Within dielectric-dependent r²SCAN hybrid on r²SCAN geometries, O_Si at the perfect screw dislocation in silicon (Si) (Fd-3m) (Burgers vector 1/2⟨110⟩, line along ⟨110⟩, core structure: glide set, reconstructed with a double period, one defect per 15.4 Å of line) (remark: the same calculation in r2SCAN missed its lab check) is found to have a dislocation binding energy of the defect with charge 0, positive if attractive of 2.48 eV. Within HSE06 on r²SCAN geometries, As-site P at the 90° Ga-core Shockley partial in gallium arsenide (GaAs) (F-43m) (Burgers vector 1/6⟨112⟩, line along ⟨110⟩, glide plane (111), core structure: glide set, with the double-period reconstruction, one defect per 16.0 Å of line) (remark: the same calculation in r2SCAN missed its lab check in Si) is found to have a dislocation binding energy for a Fermi level 0.45 eV above the valence band maximum, positive if attractive of 0.13 eV and a dislocation binding energy for a Fermi level 1.19 eV above the valence band maximum, positive if attractive of 0.10 eV. Within HSE06 on r²SCAN geometries, Si-site Nb impurity at the basal 30° Shockley partial dislocation with C core in silicon carbide (SiC) (P63mc) (4H polytype, Burgers vector 1/3⟨1-100⟩, line along ⟨11-20⟩, glide plane (0001), core structure: glide set, with its core atoms paired along the line, one defect per 12.3 Å of line) (remark: the same calculation in r2SCAN missed its lab check in Si; the core shifts or is rebuilt, so it depends on the defects' spacing) is found to have a segregation energy from the bulk (charge state +1) to the dislocation core (charge state -1), Fermi level at mid-gap, sign chosen so that positive means attraction of 0.95 eV, a dislocation binding energy of the defect with charge +1, positive if attractive of 0.79 eV and a dislocation binding energy of the defect with charge -1, positive if attractive of 2.72 eV. Within dielectric-dependent r²SCAN hybrid on r²SCAN geometries, Ga on P's site at the In core of the 90° Shockley partial in InP (F-43m) (Burgers vector 1/6⟨112⟩, line along ⟨110⟩, glide plane (111), core structure: glide set, with the double-period reconstruction, one defect per 16.7 Å of line) (remark: the same calculation in r2SCAN missed its lab check in Si; includes the potential of a charged line, which depends on the cell) is found to have a binding energy to the dislocation, positive if they attract, Fermi level 64% of the way up the gap, charge +2 at the core and -1 in the bulk of 1.44 eV. Within r2SCAN, P replacing N at an edge-type threading dislocation with an a-type Burgers vector in aluminum nitride (AlN) (P63mc) (Burgers vector 1/3⟨11-20⟩, line along [0001], glide plane (1-100), core structure: 4 ring, one defect per 10.0 Å of line) (remark: this method missed its lab check in Si; the clean core has a lower form, which was corrected for; the core shifts or is rebuilt, so it depends on the defects' spacing) is found to have a dislocation binding energy of the defect with charge 0, positive if attractive of 3.90 eV and a dislocation binding energy of the defect with charge +1, positive if attractive of 4.19 eV.